Calculated properties

compound & system & method & remark & ¹⁷O C_Q [MHz] & asymmetry parameter η of the electric field gradient tensor \\
\hline
amorphous InGaZnO$_4$ (a-InGaZnO$_4$) & O atom (neighbours Ga at 1.78 Å (which has 4 O), In at 2.07 Å (6 O), In at 2.36 Å (6 O); 2.98 Å from the defect) at an O vacancy holding two H (charge 0; as two H on metals; the missing O was bonded to 2 In and 1 Zn; nearest metals In at 2.0 Å, In at 2.4 Å, Zn at 3.2 Å, Ga at 3.3 Å and Ga at 3.6 Å) & LAK on r2SCAN geometries & such values missed their lab check; a learned potential made the glass & 4.27 & 0.83 \\